{"compound": "PtAg5", "space_group": "P-62m", "system": "(10-10) surface, 8.5 Å film", "method": "EAM (force field)", "surface energy [J m⁻²]": 1.13}